Simulation summary

theta-Al2O3, N-Mg pair (N_O–Mg_Al), +1 charge state, total spin 1/2, 3-coordinate O site (average O–Al distance 1.83 Å) and 6-coordinate Al site (average Al–O distance 1.93 Å), approximate point group C1
functional: PBEsol on HSE06 geometries
spin population summed over all Al atoms: 0.01 electrons
spin population summed over all Mg atoms: 0.01 electrons
spin population summed over all N atoms: 0.65 electrons
spin population summed over all O atoms: 0.33 electrons

wurtzite AlN (P6_3mc), O-B pair (O_N–B_Al), q = 0, S = 1/2, approximate Cs symmetry
functional: HSE06 hybrid DFT
spin population summed over all Al atoms: 0.26 electrons
spin population summed over all B atoms: 0.49 electrons
spin population summed over all N atoms: 0.25 electrons
spin population summed over all O atoms: 0.00 electrons